Q: What does revPBE give for SrFI [P63/mmc]?
A: The directionally averaged hole effective mass (harmonic mean) is 0.818 mₑ, the polycrystalline shear modulus in the Voigt-Reuss-Hill approximation is 18.10 GPa, the Young's modulus (Voigt–Reuss–Hill average) is 45.88 GPa, the second-order elastic constant C11 is 70.58 GPa and the second-order elastic constant C12 is 32.05 GPa.

Task: estimate the PET-OMat-S+D3(BJ) (machine-learned potential) result for ordered Cd0.5Hg0.5Te [P3m1, no. 156] (+2% biaxial strain in the (0001) plane, other dimensions held).
Answer: E_strained − E_unstrained 7.822 meV per atom and avg. in-plane stress (+ = tension) 1.656 GPa